Compound & Symmetry & System & Functional & Remark & Average electron effective mass [m0] \\
\hline
Y$_{3}$H$_{3}$I$_{2}$ClBr$_{3}$ & Cm & - & rVV10 & doubtful & 0.96 \\
ordered AgInS$_{0.5}$Se$_{1.5}$ & C2 & - & r²SCAN+rVV10 & - & 0.09 \\
PbHg$_{2}$ZnTe$_{3}$S & Pmm2 & - & DFT (PBEsol) & - & 0.17 \\
Cd$_{5}$HgS$_{4}$Se$_{2}$ & C2 & - & HSE06+D3(BJ) & - & 0.16 \\
BeCd$_{5}$Se$_{2}$Te$_{4}$ & P3m1 & - & DFT (PBEsol) & doubtful: the gap is so narrow that the bands may be inverted & 0.06 \\
Tl$_{2}$PbI$_{3}$Cl & Cm & - & MVS & - & 0.60 \\
InSc3SeTe5 & R3m & - & vdW-DF2 & doubtful: the gap is so narrow that the bands may be inverted & 0.53 \\
ordered LiTa$_{0.5}$Nb$_{0.5}$O$_{3}$ & P1 & - & r²SCAN+D3(BJ) & doubtful & 3.20 \\
BeCdHgSe$_{3}$ & Cm & - & TM & - & 0.10 \\
CaPb$_{2}$TeO$_{6}$ & C2/m & - & DFT (PBEsol) & - & 0.39 \\
MgZn$_{2}$Se$_{3}$ & Cm & - & DFT (r2SCAN) & - & 0.15 \\
HfSe$_{2}$BrCl & P1 & - & HLE17 & doubtful & 2.98 \\
ordered W$_{0.5}$Mo$_{0.5}$O$_{3}$ & R3m & - & DFT (PBEsol) & - & 0.78 \\
LiZrPtIn & F-43m & - & WC & - & 1.36 \\
CsGeFBr$_{2}$ & P2$_{1}$/m & - & DFT (r2SCAN) & doubtful & 0.58 \\
Ag2PbTiS2Se2 & C2 & - & hybrid DFT (HSE06) & doubtful: it relaxed to a cell whose proportions differ from the given one's by over 8% & 0.81 \\
Mg3STe2 & Imm2 & - & hybrid DFT (HSE06) & - & 0.22 \\
PbCaF$_{4}$ & I4$_{1}$/amd & - & DFT (r2SCAN) & - & 0.92 \\
MgSnHg$_{2}$S$_{4}$ & I-42m & - & GLLB-SC & - & 0.49 \\
NaInS$_{2}$ & P-3m1 & - & DFT (r2SCAN) & - & 0.53 \\
ordered ZnS$_{0.25}$Se$_{0.5}$Te$_{0.25}$ & I-42m & - & DFT (PBEsol) & - & 0.10 \\
ordered CsSnBr$_{1.25}$Cl$_{1.75}$ & Pm & - & hybrid DFT (HSE06) & - & 0.81 \\
La3Tl3S3TeSe2 & Cm & - & DFT (r2SCAN) & - & 0.93 \\
ordered MgS$_{0.2}$Se$_{0.8}$ & Immm & - & hybrid DFT (HSE06) & doubtful & 0.29 \\
Zn5STe4 & Imm2 & - & PBEsol+D3 & - & 0.10 \\
BeZn2STe2 & P63mc & - & DFT (PBEsol) & - & 0.16 \\
ordered Hf$_{0.5}$Zr$_{0.5}$SnS$_{4}$ & I-4m2 & - & DFT (r2SCAN) & doubtful & 0.18 \\
CsKNaAu3Bi2 & R3m, No. 160 & - & LDA (VWN) & - & 0.14 \\
Pb3SSeTe & P3m1 & - & DFT (PBEsol) & - & 0.12 \\
ordered ZnSnS$_{1.5}$Se$_{0.5}$ & Cm & - & WC & - & 0.62 \\
ordered Ge$_{0.25}$Si$_{0.75}$ & P-4m2 & under 1.5 GPa & DFT (PBEsol) & doubtful: the gap is so narrow that the bands may be inverted & 0.29 \\
In$_{3}$PAsSb & C222 & - & hybrid DFT (HSE06) & - & 0.03 \\